DFT results

r2SCAN+SOC predicts that K4Au4Se3S [Pm] has an alloy formation enthalpy from the Pnma parent compounds KAuS and KAuSe of 1.509 meV per atom.